Calculated properties

[r2SCAN meta-GGA] LiAl3O2N2 in P-3m1, #164: formation enthalpy = -2.1 eV atom⁻¹
[r2SCAN+rVV10] Cr2ThO6 in Fddd: formation enthalpy = -2.8 eV atom⁻¹
[DFT (PBE)] LiGd2RuO6 in P21/c, #14: formation enthalpy = -2.4 eV atom⁻¹
[r2SCAN meta-GGA] PaNiAsN in P4/nmm, #129: formation enthalpy = -1.3 eV atom⁻¹
[r2SCAN+U+rVV10] VO(OH) in Cmc21, #36: formation enthalpy = -2.0 eV atom⁻¹
[r2SCAN+rVV10] NaThPo2 in Fm-3m: formation enthalpy = -0.8 eV atom⁻¹
[r2SCAN meta-GGA] W2AlSi3 in P4mm, #99: formation enthalpy = -0.3 eV atom⁻¹
[r2SCAN meta-GGA] Cr5Se5S2Cl in Cm, #8: formation enthalpy = -0.9 eV atom⁻¹
[r2SCAN+rVV10] fergusonite YNbO4 in C2/c, #15: formation enthalpy = -3.5 eV atom⁻¹
[PBE0] RbTl4F5 in I4/m, #87: formation enthalpy = -1.9 eV atom⁻¹
[r2SCAN meta-GGA] TaPtSi in P-62m, #189: formation enthalpy = -0.7 eV atom⁻¹
[r2SCAN+U] NbVOF5 in P1: formation enthalpy = -3.2 eV atom⁻¹